crystal  symmetry  lab value  method  result
NaCl-type silver iodide  -  AgI (phase not stated): density 5.71 g/cm³ (298 K), cohesive energy 108.3 kcal/mol (experimental atomization energy per formula unit)  r2SCAN+rVV10  volumetric mass density 6.97 g cm⁻³; cohesive energy per atom 2.57 eV per atom
trigonal Ba₃(CN₂)₂Te  P3̄m1, #164  -  r2SCAN  volumetric mass density 4.14 g cm⁻³; formation energy ΔEcp relative to the most competing phases 49 meV per atom; cohesive energy per atom 5.40 eV per atom
monoclinic lutetium thiophosphate (LuPS₄)  P2₁/c, #14  -  r2SCAN+rVV10  volumetric mass density 4.04 g cm⁻³; formation energy ΔEcp relative to the most competing phases -73 meV per atom; cohesive energy per atom 4.58 eV per atom
tetragonal KMnSbO₄  P4/nmm, #129  -  r2SCAN+U  volumetric mass density 4.81 g cm⁻³; formation energy ΔEcp relative to the most competing phases 84 meV per atom
double perovskite Sr₂YOsO₆  -  -  r2SCAN  volumetric mass density 6.63 g cm⁻³; formation energy ΔEcp relative to the most competing phases -58 meV per atom; cohesive energy per atom 6.04 eV per atom
tetragonal K₂SrWO₅  P4/nmm, #129  -  r2SCAN  volumetric mass density 4.76 g cm⁻³; formation energy ΔEcp relative to the most competing phases 49 meV per atom; cohesive energy per atom 5.31 eV per atom
TlSbS2  C2/c  TlSbS2 (weissbergite, P-1): density 5.79 g/cm³  r2SCAN+rVV10  volumetric mass density 5.97 g cm⁻³; formation energy ΔEcp relative to the most competing phases 21 meV per atom; cohesive energy per atom 3.22 eV per atom
rhombohedral K₃Bi₂Br₉  R32, #155  -  r2SCAN+rVV10  volumetric mass density 3.72 g cm⁻³; cohesive energy per atom 2.81 eV per atom
monoclinic LiNiF₄  P2₁/c, #14  -  r2SCAN+U  volumetric mass density 3.87 g cm⁻³; formation energy ΔEcp relative to the most competing phases -3 meV per atom
inverse spinel nickel manganite  Imma, #74  -  r2SCAN+U  volumetric mass density 5.21 g cm⁻³; formation energy ΔEcp relative to the most competing phases 17 meV per atom
DyNiGa  Pnma  -  PBE  volumetric mass density 8.94 g cm⁻³; formation energy ΔEcp relative to the most competing phases -37 meV per atom; DOS at EF 0.64 per eV per atom
rhombohedral ThUO₂N₂  R3̄m, #166  -  r2SCAN  volumetric mass density 10.93 g cm⁻³; cohesive energy per atom 7.20 eV per atom
eta-Nb₃Ni₂Si  -  -  r2SCAN  volumetric mass density 8.12 g cm⁻³; formation energy ΔEcp relative to the most competing phases 51 meV per atom; cohesive energy per atom 5.97 eV per atom; DOS at EF 0.71 per eV per atom
triclinic C₅H₂N₃Cl  P1, #1  -  PBE+D3  volumetric mass density 1.58 g cm⁻³
monoclinic calcium bromide iodide (CaIBr)  C2/m, #12  -  r2SCAN+rVV10  volumetric mass density 3.41 g cm⁻³; cohesive energy per atom 3.77 eV per atom
rhombohedral TiVCl₆  R3̄, #148  -  PBE  volumetric mass density 2.86 g cm⁻³; formation energy ΔEcp relative to the most competing phases 86 meV per atom; cohesive energy per atom 3.81 eV per atom; DOS at EF 0.22 per eV per atom
hexagonal Ta₃VO₆  P6₃/mcm, #193  -  PBE  volumetric mass density 9.84 g cm⁻³; formation energy ΔEcp relative to the most competing phases 111 meV per atom; cohesive energy per atom 7.14 eV per atom; DOS at EF 0.29 per eV per atom
quaternary Heusler FeCoRuSi  -  -  PBE  volumetric mass density 8.39 g cm⁻³; formation energy ΔEcp relative to the most competing phases 21 meV per atom; cohesive energy per atom 5.64 eV per atom; DOS at EF 0.45 per eV per atom
C14 MgIr₂  -  -  r2SCAN  volumetric mass density 14.00 g cm⁻³; formation energy ΔEcp relative to the most competing phases 16 meV per atom; cohesive energy per atom 5.64 eV per atom; DOS at EF 0.73 per eV per atom
vacancy-ordered double perovskite Cs2PdCl6  Fm-3m  -  PBE  volumetric mass density 3.30 g cm⁻³; formation energy ΔEcp relative to the most competing phases -104 meV per atom; cohesive energy per atom 2.78 eV per atom
BiPd3O4  Pm-3n  -  r2SCAN+rVV10  volumetric mass density 9.74 g cm⁻³; formation energy ΔEcp relative to the most competing phases 87 meV per atom; cohesive energy per atom 4.13 eV per atom; DOS at EF 0.42 per eV per atom
tetragonal RbMnBi  P4/nmm, #129  -  r2SCAN+rVV10  volumetric mass density 5.88 g cm⁻³; formation energy ΔEcp relative to the most competing phases -56 meV per atom; cohesive energy per atom 2.66 eV per atom
RbScCl3  Imma  -  r2SCAN+rVV10  volumetric mass density 2.99 g cm⁻³; formation energy ΔEcp relative to the most competing phases 58 meV per atom; cohesive energy per atom 4.07 eV per atom; DOS at EF 0.42 per eV per atom
cubic Ni₄Be₃P  Im3̄m, #229  -  r2SCAN  volumetric mass density 6.62 g cm⁻³; formation energy ΔEcp relative to the most competing phases 41 meV per atom; cohesive energy per atom 4.60 eV per atom; DOS at EF 0.46 per eV per atom
Cs2CaTiSe4  Fddd  -  PBE  volumetric mass density 3.37 g cm⁻³; formation energy ΔEcp relative to the most competing phases 77 meV per atom; cohesive energy per atom 3.79 eV per atom
CsCa2Cl5  Cmcm  -  r2SCAN+rVV10  volumetric mass density 2.30 g cm⁻³; cohesive energy per atom 4.07 eV per atom
cubic MnV₃N₄  Pm3̄m, #221  -  r2SCAN  volumetric mass density 6.09 g cm⁻³; formation energy ΔEcp relative to the most competing phases 114 meV per atom; cohesive energy per atom 5.60 eV per atom; DOS at EF 0.61 per eV per atom
Cs2NaVCl6  Fm-3m  -  r2SCAN+U+rVV10  volumetric mass density 3.40 g cm⁻³; formation energy ΔEcp relative to the most competing phases -35 meV per atom
diamond (carbon)  -  density 3.512 g/cm³ (diamond, polycrystal, balas, few inclusions), cohesive energy 170 kcal/mol, or 7.37 eV per atom (diamond, heat of vaporization)  r2SCAN  volumetric mass density 3.54 g cm⁻³; cohesive energy per atom 7.50 eV per atom
tetragonal NbMnAs  P4/nmm, #129  -  r2SCAN  volumetric mass density 8.31 g cm⁻³; cohesive energy per atom 4.65 eV per atom; DOS at EF 0.535 per eV per atom
hexagonal K₃Au₄Te₄  P6̄m2, #187  -  r2SCAN  volumetric mass density 6.22 g cm⁻³; formation energy ΔEcp relative to the most competing phases 41 meV per atom; DOS at EF 0.14 per eV per atom
orthorhombic CrTiNb₂O₈  Imm2, #44  -  r2SCAN+rVV10  volumetric mass density 5.23 g cm⁻³; cohesive energy per atom 6.68 eV per atom